When the (110) surface of Sc5Pd4Zn [P4/mmm] (9.2 Å film) is calculated with r2SCAN meta-GGA, the work function is 3.62 eV.
We ran DFT (PBEsol) on a (001)-oriented surface of Pt$_{2}$Fe [I4$_{1}$/amd] (11.5 Å film) and found that its work function is 5.25 eV.
We ran vdW-DF on a (100)-oriented surface of Ag$_{8}$Au [I4/mmm] (17.2 Å film) and found that its work function is 4.06 eV.
When the (0001) surface of Ni3Sn-type La3Al [P63/mmc] (8.1 Å film) is calculated with HSE06 hybrid DFT, the work function is 3.22 eV.